Computed values

Formula & Space group & Method & Effective density of valence states at 300 K [per cm³] & Distance to the next valence band of its spin [eV] & Distance to the valence top of the other spin [eV] \\
\hline
MnSb2O6 & P321 & r²SCAN+U & 3.7e+20 & 0.01 & 0.17 \\